DFT results

(0001)-oriented β-Si3N4 with 6.0 NH2 and 6.0 NH surface species per nm², band of the Si-N stretch of NH bonded to Ru and Si (one mode per cell) at the reacting site after the step N-H* + RuCp2 → N-Ru(C5H5)* + CpH, simulation cell of 1.5 nm²
functional: r2SCAN+rVV10
remark: such values missed their lab check in r2SCAN+rVV10; the product may have lower forms
harmonic frequency: 888 cm-1

zincblende ZnS(110) surface with one H2S adsorbed per surface Zn atom and 1/3 of the molecules dissociated to SH + H, band of the Zn-S stretch of SH bonded to Hf and Zn (mixed with the antisymmetric Hf-Cl stretch of Cl bonded to Hf; 2 modes per cell) at the reacting site after the step S-H* + HfCl4 → S-HfCl3* + HCl, simulation cell of 1.2 nm²
functional: r2SCAN+rVV10
remark: the product may have lower forms
mean harmonic wavenumber weighted by IR intensity: 315 cm-1
harmonic wavenumber ν̃ of the deuterated analogue (D instead of H): 310 cm-1